First-principles data

Crystal & Symmetry & System & Method & Remark & Result \\
\hline
layer of F adatoms on the (211) surface of Rh & - & slab area 1.07 × 10⁻¹⁴ cm² per cell & rev-vdW-DF2 & the surface itself rearranges & integral formation energy per adsorbate at 15.0 nm⁻², referred to gaseous F2 -2.37 eV \\
wurtzite ZnO doped with Ti (2.08% of cation sites), charge-compensated by cation vacancies (2.08% of cation sites) & - & stress-free, Zn46TiO48 SQS supercell, one configuration & PBEsol & not checked against measurements & ε⊥^S (static, E ⊥ c) 10.10; c-axis static dielectric constant, strain-clamped 11.19 \\
HZO (HfZrO4) & Pc, No. 7 & V_O-F_O associate, ordered phase of the alloy, minimum-energy defect configuration at each q & HSE06 & the supercell may bias an open shell's anisotropy; not checked against measurements & change in defect formation energy at -1.5% volumetric strain under hydrostatic deformation, charge state 0 -2 meV; change in defect formation energy at +1.5% volumetric strain under hydrostatic deformation, charge state 0 -4 meV; formation enthalpy change of the defect in charge state 0 with -2% equibiaxial strain in the (001) plane -22 meV; formation enthalpy change of the defect in charge state 0 with +2% equibiaxial strain in the (001) plane -36 meV; ΔEf (q = 0) at -1% strain under uniaxial stress along [100] -17 meV; ΔEf (q = 0) at +1% strain under uniaxial stress along [100] 11 meV \\
clean (111) facet of Cu & - & reaction [C4H9S]* + Ru(dmbd)(CO)3 → [C4H9S]Ru(dmbd)(CO)2* + CO (Ru(dmbd)(CO)3 = tricarbonyl(2,3-dimethylbutadiene)ruthenium) at a full inhibitor layer of butanethiol (bound by BuSH → C4H9S* + ½ H2; 6.1 per nm²), less one molecule per cell,, in-plane cell area 1.48 nm², pressure of the gas 10 Pa & transition-state theory on rev-vdW-DF2//r2SCAN+rVV10 & not checked against measurements; a higher saddle may lie on the way; a spectator ligand has slipped on or left its metal; with estimated vibrations & log10 of the first-order rate constant for reaction of the adsorbed species, in s⁻¹, at 250 °C -24.2 \\
dissociative electron capture by gaseous SnH3 to give SnH2⁻ and atomic hydrogen & - & - & CCSD(T)//ωB97X-D3(BJ) & not checked against measurements & 0 K thermochemical threshold energy 0.84 eV \\
the gas-phase reaction MoO2(acac)2 + NH3 → MoO2(NH2)(acac) + Hacac & - & acac: acetylacetonato & ωB97M-V//PBE0-D3(BJ) & not checked against measurements & heat of reaction at 298 K (ΔH, negative if exothermic) 68.5 kJ/mol; G(products) − G(reactants) at 298 K and 1 bar 52 kJ/mol; G(products) − G(reactants) at 500 K and 1 bar 40 kJ/mol; G(products) − G(reactants) at 700 K and 1 bar 27 kJ/mol \\
arsenic triselenide (As2Se3) & C2/m, No. 12 & N_Se center, 4i Wyckoff site, 3 As neighbours, mean distance 2.59 Å, chemical potentials set to the elemental phases & rev-vdW-DF2 with HSE06 band edges & not checked against measurements & defect formation enthalpy with the Fermi energy at midgap 1.93 eV; favored charge state for the Fermi level at the gap center -1 e \\
(Sr, Zr)-codoped w-AlN with Sr on 12.5% and Zr on 12.5% of cation sites & - & zero pressure, one Al36Sr6Zr6N48 SQS, single-domain state & PBEsol & the same calculation in r2SCAN+rVV10 missed its lab check & 33 component of the piezoelectric strain tensor d 10.3 pm/V; 31 component of the piezoelectric strain tensor d -4.5 pm/V; 15 component of the piezoelectric strain tensor d -5.0 pm/V; piezoelectric strain coefficient d33,f of a laterally clamped film, along c 6.26 pm/V \\
3R-molybdenum disulfide & R3m, No. 160 & Al_i center & HSE06 & a lower state may be missing; this method missed its lab check on levels & ZPL energy for electron capture by the +2 charge state 0.83 eV; Franck–Condon shift for electron capture at charge +2 0.03 eV; emission maximum assuming radiative electron capture by a center of charge +2 0.80 eV; spectral width of the emission at room temperature (e⁻ capture, initial q = +2) 0.09 eV \\
amorphous Al2O3 with 7.2 OH groups/nm² & - & C atom (in C12H33HfN4; bonded to 3 H and C; 1.1 Å above the adsorbate-free surface's top heavy atom) of reacted Hf(NEtMe)4 (turned into C12H33HfN4 (with H from the slab, on O)), surface coverage 0.45 nm⁻² & r2SCAN ΔSCF on r2SCAN+rVV10 geometries & its lab check passed, but had no case like this; one small patch, and a learned potential made the glass; the surface is metastable, as it has a lower form; other products may be lower & EB(C 1s) (adsorbate-free surface E_vac = 0, calibrated to one experimental line) 290.45 eV \\
zinc blende AlN co-doped with 4.17% Ca and 2.08% Ta on the cation sites & - & stress-free, Al45Ca2TaN48 SQS supercell, one configuration & r2SCAN+rVV10 & - & average Bader charge per Al atom 2.49 e; average Bader charge per Ta atom 2.50 e; average Bader charge per Ca atom 1.40 e; average Bader charge per N atom -2.44 e \\
bare (110) face of RuAl & - & intact adsorbed PH3, surface coverage 1.00 nm⁻² & r2SCAN on r2SCAN+rVV10 geometries & at best metastable, as a reacted form is lower & Φ (with adsorbate) 4.30 eV \\
wurtzite InN & P63mc & vanadium (V, which isn't a vacancy) on In's site & HSE06 & a further charge may be stable; this method missed its lab check & most positive stable charge state 2 e; minimum stable charge state 0.00 e \\
sp²-bonded amorphous phase of BN & - & one HF molecule, energetically preferred site in one glass model, centered 2.47 Å from the nearest atom of the unperturbed network, closest approach H–N at 1.52 Å & rev-vdW-DF2 on r2SCAN+rVV10 geometries & not checked against measurements; the glass is a bond-switching model; for the intact gas, which may also react with the glass & solution energy (relative to the free gas, negative if bound) -0.56 eV \\
wet-etch step in which liquid water breaks the Si-C bond of SiF3-CH2CH2SiH3 (cluster model for SiC or SiCO) & - & microsolvated by 3 additional waters, in pure water, associative channel & ωB97M-V/SMD//B3LYP-D4 & this method missed its lab check & Gibbs free energy of association of the separated reactants into the reactant complex at 25 °C 22.4 kJ/mol; free energy of activation from the separated reactants to the first transition state at 25 °C (Si–O bond formation with 2 hydrogen transfers) 60.1 kJ/mol; G(adduct intermediate) − G(separated reactants) at 25 °C 33.0 kJ/mol; ΔG(TS2) vs. separated reactants (Si–C scission, 3 H transfers, 25 °C) 148.3 kJ/mol; ΔG of the product complex vs. separated reactants (25 °C) -60.7 kJ/mol \\
amorphous SiO2 with 4.1 OH per nm² & - & reaction O-[C8H11O2Si]* + Ru(EtCp)2 → O-Ru(EtCp)* + [C8H11O2Si]EtCp (Ru(EtCp)2 = bis(ethylcyclopentadienyl)ruthenium) at a full inhibitor layer of trimethoxy(phenyl)silane (bound by SiPh(OMe)3 + H* → SiC8H11O2* + CH4O; 2.1 per nm²), less one molecule per cell,, 1.45 nm² cell, gas at 10 Pa & transition-state theory on HSE06-D3(BJ)//r2SCAN+rVV10 & not checked against measurements; a higher saddle may lie on the way; from a constrained structure, not a true saddle; one patch of a glass that a learned potential made; the reference layer relaxed to a lower form; the slab has a lower form; with estimated vibrations & log10 of the first-order rate constant for reaction of the adsorbed species, in s⁻¹, at 250 °C -35.4 \\